First-principles data

With N12, we obtain for Zn substituting for Ga in Ta5GaSi2 [Fmmm] (1 in 4) an electronic density of states near the Fermi level (within about 0.4 eV) of 0.317 states/eV per atom.
Calculations on Ge-site Si (Si_Ge) in Ag2GeSSe2 [Cmc2_1, no. 36] (on 1 of 6 sublattice sites) with PBEsol yield an electronic density of states near the Fermi level (within about 0.4 eV) of 0.098 states/eV per atom.
With PBEsol, we obtain for NdP5 [P21/m] (remark: doubtful: the result may owe much to the strain of another method's geometry) an electronic density of states near the Fermi level (within about 0.4 eV) of 0.943 states/eV per atom.
Calculations on a neutral Au-site vacancy (V_Au) in Au2NiSb6 [P-31m, no. 162] (27 atoms per supercell) with PBEsol yield an electronic density of states near the Fermi level (within about 0.4 eV) of 0.461 states/eV per atom.
Calculations on LaN2Sm [P4/mmm, no. 123] with PBEsol yield an electronic density of states near the Fermi level (within about 0.4 eV) of 2.044 states/eV per atom, a spin polarization near the Fermi level of 91.87 %, a maximum atom-resolved spin moment of 5.131 μ_B and a SmN–LaN mixing energy (Fm-3m endmembers as reference) of 59.13 meV/atom.
Calculations on Ga-site Al (Al_Ga) (site 2 of 3) in Ga8Mg2Ni [Cmmm, no. 65] (on 1 of 24 sublattice sites) with PBEsol yield an electronic density of states near the Fermi level (within about 0.4 eV) of 0.365 states/eV per atom.
With r2SCAN, we obtain for Hf-site Pd (Pd_Hf) in dihafnium sulfide (Hf2S) [P6_3/mmc, no. 194] (on 1 of 16 sublattice sites) an electronic density of states near the Fermi level (within about 0.4 eV) of 0.419 states/eV per atom.
With r2SCAN, we obtain for Nb-site Zr (Zr_Nb) in Nb2Ru5Ti3 [P-1, no. 2] (on 1 of 6 sublattice sites) an electronic density of states near the Fermi level (within about 0.4 eV) of 0.582 states/eV per atom.
Calculations on a neutral La-site vacancy (V_La) (next to 3 P and 3 Te) in AsLa8P3Te4 [R-3m, no. 166] (32 atoms per supercell) with optPBE-vdW yield an electronic density of states near the Fermi level (within about 0.4 eV) of 0.395 states/eV per atom.
With GAM, we obtain for Co5NiS8 [I-4m2, no. 119] an electronic density of states near the Fermi level (within about 0.4 eV) of 0.724 states/eV per atom.
With r2SCAN+D3(BJ)+SOC, we obtain for Pd substituting for Bi in La2BiO2 [I4/mmm] (1 in 5) an electronic density of states near the Fermi level (within about 0.4 eV) of 0.194 states/eV per atom.
With PBEsol, we obtain for NbS [P-6m2] an electronic density of states near the Fermi level (within about 0.4 eV) of 0.582 states/eV per atom.